{"formula": "hydrogen-covered Si(001) with a (2×1) reconstruction", "case": "neutral Bi atom on Si's site, 2.36 nm² surface cell", "xc": "r2SCAN+rVV10", "remark": "this method missed its lab check", "segregation energy from the ninth atomic layer to the top atomic layer, with that site's H gone to the gas as ½ H2 (negative if favourable) [eV]": -1.75}
{"formula": "H-covered Si(001)-2×1", "case": "neutral Te atom on Si's site, 2.36 nm² cell", "xc": "r2SCAN+rVV10", "remark": "this method missed its lab check", "segregation energy from the ninth atomic layer to the top atomic layer, with that site's H gone to the gas as ½ H2 (negative if favourable) [eV]": -1.55}